When a Ga atom (bonded to 5 O at 1.84 to 2.27 Å) in low-density non-crystalline InGaZnO4 (mass density 5.53 g/cm³) (quenched structure 1, no defects) is calculated with HSE06 on r2SCAN geometries (remark: such values missed their lab check; a learned potential made the glass), the quadrupole coupling C_Q of ⁷¹Ga is -21.6 MHz.